GGA-PBEsol run on ScZr4 (space group C2/m), Ti-for-Zr substitution (Ti_{Zr}), sublattice concentration 1/24 finished: density of states within about 0.4 eV of the Fermi level = 1.406 states/eV per atom
HSE run on In6ReSe7 (space group P1), intermediate defect pair (remark: doubtful: it includes the strain energy of another functional's geometry) finished: interaction energy of the pair (negative for attraction) = 0.029 eV
LDA run on Y4AlS3 (space group Cmmm), Ga-for-Al substitution (Ga_{Al}), sublattice concentration 1/4 finished: density of states within about 0.4 eV of the Fermi level = 0.375 states/eV per atom
r²SCAN run on orthorhombic perovskite strontium zirconate (space group Pnma), Mg-for-Sr substitution (Mg_{Sr}), sublattice concentration 1/8 finished: lattice constant a = 5.843 Å, lattice constant b = 8.194 Å, lattice constant c = 5.738 Å, mean distance from the doped site to its 8 nearest neighbours = 2.524 Å, change in volume per atom = -1.074 %
HSE run on Ir2BiO6 (space group P-31m, trigonal), neutral bismuth-on-iridium antisite, 27-atom cell (remark: not the ground state) finished: density of states within about 0.4 eV of the Fermi level = 0.150 states/eV per atom, spin polarisation near the Fermi level = -60.59 %, net spin moment of the cell = 6.697 μB, largest spin moment on one atom = 0.724 μB
BEEF-vdW run on YIr4Ge6 (space group I-42m), neutral Ge vacancy (site 1 of 2), 33-atom cell finished: density of states within about 0.4 eV of the Fermi level = 0.214 states/eV per atom
r2SCAN+rVV10 run on half-Heusler HfRhAs, neutral Rh interstitial (Rh_{i}), vs. pure elements, 24 atoms/cell (remark: doubtful: it includes the strain energy of another functional's geometry) finished: defect formation energy = 1.96 eV
HSE run on Ca3Pd2Au, film, in (110) orientation,, roughly 7 Å in thickness, outermost Au sites occupied by Cu finished: work function = 3.08 eV
HSE run on Si2GeN4 (space group P2_1/m) finished: computed band gap = 5.32 eV
HSE run on Pt3Ni5Ge5Si3 (space group Cm), neutral Ni on the Ge site (Ni_{Ge}) (site 2 of 4), 32 atoms/cell (remark: doubtful: the average over energy may be far from the value at the Fermi level itself, and can even change the other way) finished: density of states within about 0.4 eV of the Fermi level = 0.262 states/eV per atom
GGA-PBEsol run on In2AlSb3 (space group Cm) finished: density of states within about 0.2 eV of the Fermi level = 0.409 states/eV per atom
r²SCAN run on LaRhCuZn (space group R3m), neutral Rh on the La site (Rh_{La}), vs. pure elements, 32 atoms/cell finished: defect formation energy = 3.23 eV
LDA+U run on FePd2O6 (space group P-31m), free-standing 2D crystal, layer count 3 finished: largest spin moment on one atom = 2.005 μB
r2SCAN+D4 run on NaAlP2S6 (space group Fdd2) finished: computed widest gap near the Fermi level = 3.049 eV, computed gap between filled and empty levels = 3.049 eV
GGA-PBEsol run on HgZn5Se6 (space group P1), Cu-for-Zn substitution (Cu_{Zn}) (site 1 of 5), sublattice concentration 1/20 (remark: doubtful) finished: substitution energy = 1.47 eV
r2SCAN+rVV10 run on MnRh2Ga (space group Fm-3m), Co substituting for Mn, 1 in 8 finished: density of states within about 0.4 eV of the Fermi level = 0.479 states/eV per atom, spin polarisation near the Fermi level = 49.06 %, net spin moment of the cell = 34.85 μB, largest spin moment on one atom = 3.857 μB
BEEF-vdW run on CaMg3Al8 (space group P3m1), Ga-for-Al substitution (Ga_{Al}) (site 4 of 4), sublattice concentration 1/24 (remark: doubtful: it includes the strain energy of another functional's geometry) finished: substitution energy = -0.11 eV
r²SCAN run on MgLaPd2Al (space group P4/nmm) finished: lattice constant a = 4.319 Å, lattice constant c = 11.12 Å, density = 6.456 g/cm³, mean distance to the nearest neighbour = 2.725 Å, shortest distance between two atoms = 2.503 Å
optB86b-vdW run on YMoN3 (space group P2_1/m) (remark: doubtful) finished: hole mass (harmonic mean over directions) = 0.746 m_e
HSE run on CaWO4 (space group I41/a), (101) surface, 9.5 Å film finished: ionization energy = 7.22 eV
r2SCAN+rVV10 run on ordered Sc0.5In0.5N (space group Pmma), As-for-N substitution (As_{N}) (next to 5 In and 1 Sc), sublattice concentration 1/16 finished: substitution energy = 3.44 eV
r²SCAN run on CrNi4 (space group I4/m), (0 0 1) slab, slab thickness = 6.9 Å finished: surface energy = 2.24 J/m2
r2SCAN+SOC run on Ag2Zn3Ga2 (space group C2/m), (1 0 0) slab, slab thickness = 13.0 Å finished: work function = 4.34 eV
r2SCAN+D3(BJ) run on TiPtSe4 (space group C2/m), free-standing 2D crystal, layer count 3 finished: ionization energy = 5.53 eV
r²SCAN run on lithium cobalt phosphate (LiCoPO4) (space group C2/c), neutral P on the Co site (P_{Co}), 42 atoms/cell finished: net spin moment of the cell = 14 μB, largest spin moment on one atom = 2.574 μB
r²SCAN run on 4H-Ag (space group P63/mmc), Ga substituting for Ag (site 2 of 2), 6.25% Ga finished: density of states within about 0.4 eV of the Fermi level = 0.303 states/eV per atom
r²SCAN run on SrPd2InSi (space group P4/nmm), (1 0 0) slab, slab thickness = 4.3 Å finished: surface energy = 0.91 J/m2
GGA-PBEsol run on YRu2GeSi, film, in (100) orientation,, roughly 8 Å in thickness, outermost Ru sites occupied by Co finished: work function = 4.22 eV
MACE-MPA-0 (machine-learned potential) run on hexagonal TbH3O3 (space group P6_3/m) finished: energy of formation = -2.12 eV/atom
rMS-RPBEl run on Zr3V2C5 (space group R-3m), Hf-for-Zr substitution (Hf_{Zr}) (site 2 of 2), sublattice concentration 1/12 (remark: doubtful: the cells may differ in a second way, such as a distortion that only some of them made, so their differences needn't come from the stated change) finished: density of states within about 0.4 eV of the Fermi level = 0.286 states/eV per atom
r²SCAN run on HCrO2 (space group Cc), neutral O interstitial, 32-atom cell, from the pure elements finished: defect formation energy = 3.21 eV
BEEF-vdW run on LaRh3Ga2 (space group P6/mmm), neutral La vacancy (V_{La}), 36 atoms/cell finished: density of states within about 0.4 eV of the Fermi level = 0.492 states/eV per atom